Computed values

Si₂Cl₆ adsorption on OH- and H-covered Ge(100)-2×1, one OH and one H per dimer, all OH on the same side of the row, not dissociated, surface concentration 0.78E14 cm-2 | r2SCAN+rVV10 (remark: partly dissociated, with a bond stretched by over 18%) | shortest interfacial Si-O bond, adsorbate Si to substrate O: 1.71 Å | O-H(surf)···Cl hydrogen bond length (shortest, H···Cl): 2.53 Å | largest change in Si-Cl bond length on adsorption: 0.429 Å | largest change in Si-Si bond length on adsorption: 0.016 Å
SiH2Cl2 adsorbed on amorphous Ta2O5 with 4.7 OH per nm², coverage 0.79 per nm², intact | r2SCAN+rVV10 (remark: one small patch, and a learned potential made the glass; the surface is metastable, as it has a lower form; at best metastable, as a reacted form is lower in r2SCAN+rVV10) | shortest interfacial Si-O bond, adsorbate Si to substrate O: 1.85 Å | O-H(surf)···Cl hydrogen bond length (shortest, H···Cl): 1.91 Å | largest change in Si-Cl bond length on adsorption: 0.309 Å | largest change in Si-H bond length on adsorption: -0.004 Å